Task: estimate the rVV10 result for PtSSe (R-3m) (+1.8% shear strain between [1-100] and [0001]).
Answer: lowest Γ-point phonon frequency excluding acoustic modes (imaginary reported as negative) 28.76 cm-1

Q: What does PBEsol give for K2NiF4-type Ba2ZrO4 (+2% uniaxial strain along [100])?
A: The lowest Γ-point phonon frequency excluding acoustic modes (imaginary reported as negative) is 61.55 cm-1.

Task: estimate the PBEsol result for BaSrBiBr (R-3m).
Answer: lowest Γ-point phonon frequency excluding acoustic modes (imaginary reported as negative) 34.88 cm-1, mean clamped-ion dielectric constant 6.275 and static refractive index n(0) averaged over directions 2.505

Task: estimate the PBEsol result for NaPtPS4 (I4/mcm).
Answer: lowest Γ-point phonon frequency excluding acoustic modes (imaginary reported as negative) 54.00 cm-1, mean clamped-ion dielectric constant 5.619 and static refractive index n(0) averaged over directions 2.370

Q: What does PBEsol give for In2AlNAs2 (I-4m2) (-0.5% biaxial strain in the (001) plane)?
A: The lowest Γ-point phonon frequency excluding acoustic modes (imaginary reported as negative) is 58.72 cm-1.

Task: estimate the HSE06 result for chalcopyrite AgInS2 (I-42d) (+4.5% shear strain between [100] and [001]).
Answer: lowest Γ-point phonon frequency excluding acoustic modes (imaginary reported as negative) 39.10 cm-1

Task: estimate the r²SCAN+D3(BJ) result for CuAlCOCl4 (P-1) (-1% uniaxial strain along [100]).
Answer: lowest Γ-point phonon frequency excluding acoustic modes (imaginary reported as negative) 35.57 cm-1

Task: estimate the PBEsol result for Mg3N2 (P63/mmc).
Answer: lowest Γ-point phonon frequency excluding acoustic modes (imaginary reported as negative) 138.0 cm-1, isotropic average of the lattice thermal conductivity tensor at 300 K 10.34 W/m-K, κL perpendicular to c at 300 K 8.973 W/m-K, lattice contribution to the c-axis thermal conductivity at 300 K 13.07 W/m-K and κl,avg (300 K, no isotope scattering) 10.53 W/m-K

Task: estimate the HSE06 result for AgAlS2 (P3m1) (+1% biaxial strain in the (10-10) plane, other dimensions held).
Answer: lowest Γ-point phonon frequency excluding acoustic modes (imaginary reported as negative) 22.38 cm-1

Q: What does LDA give for CdAlBiSe (R3m)?
A: The lowest Γ-point phonon frequency excluding acoustic modes (imaginary reported as negative) is 34.83 cm-1.

Q: What does vdW-DF-cx give for Sc2N (P-3m1) (on the lattice of Sc2O)?
A: The lowest Γ-point phonon frequency excluding acoustic modes (imaginary reported as negative) is 220.3 cm-1.

Task: estimate the MACE-MPA-0 (machine-learned potential) result for InAuSn (I4/mmm).
Answer: lowest Γ-point phonon frequency excluding acoustic modes (imaginary reported as negative) 21.38 cm-1